DFT results

When HfSnF6 (R-3) is calculated with r2SCAN, the net magnetization is 0.00 μB per atom.
When BeZnSe2 (No. 29) is calculated with r²SCAN+rVV10, the crystallographic density Dx is 4.93 g cm⁻³, the formation energy with respect to competing phases is 10 meV per atom and the cohesive energy Ec is 3.62 eV/atom.
We ran r2SCAN on Sr3Ca2O5 (P-3m1) and found that its computed bandgap is 3.51 eV.
When TiW2O6 (P21/c) is calculated with r2SCAN, the atomic volume is 10.9 Å³/atom.
When the Cr2P(112) surface (No. 62) is calculated with r2SCAN, the work function Φ is 4.24 eV.
We ran r2SCAN on Mn3BaSe4 (No. 152) (remark: the magnetic order is undecided) and found that its net magnetization is 0.21 μB per atom.
When the Co2FeMn(331) surface (No. 225) is calculated with r2SCAN, the work function Φ is 4.32 eV.
We ran r²SCAN+rVV10 on PtCuS2 (No. 180) and found that its crystallographic density Dx is 8.13 g cm⁻³, its formation energy with respect to competing phases is 209 meV per atom, its cohesive energy Ec is 4.30 eV/atom and its electronic DOS g(EF) is 0.51 per eV per atom.